DFT results

HSE06 on r2SCAN geometries gives an In atom (bonded to 6 O at 2.13 to 2.25 Å) (the higher in coupling of 2 such) in non-crystalline In-Ga oxide of metal composition In:Ga = 2:1 (non-defective cell, melt-quench realization 4) (remark: such values missed their lab check, which had only other elements; a learned potential made the glass; the sign means little, as η is near 1) a ¹¹⁵In nuclear quadrupole coupling constant (C_Q) of 64 MHz. DFT (r2SCAN) gives an In atom (bonded to 6 O at 2.07 to 2.35 Å) (the lower in coupling of 2 such) in amorphous In-Ga-Zn oxide (In:Ga:Zn = 3:1:1) (defect-free, quenched sample 7) (remark: such values missed their lab check, which had only other elements; a learned potential made the glass) a ¹¹⁵In nuclear quadrupole coupling constant (C_Q) of -152 MHz and an EFG asymmetry parameter η of 0.20. DFT (r2SCAN) gives an In atom (bonded to 6 O; 3.97 Å from the defect) at interstitial H (charge +1; as a hydroxyl; nearest metals In at 2.7 Å, In at 2.7 Å, In at 2.7 Å, In at 3.2 Å and In at 3.2 Å) in amorphous oxide with a metal composition of In:Ga:Zn = 10:1:1 (remark: such values missed their lab check, which had only other elements; a learned potential made the glass; the structure isn't a minimum in HSE06) a ¹¹⁵In nuclear quadrupole coupling constant (C_Q) of 218 MHz and an EFG asymmetry parameter η of 0.85.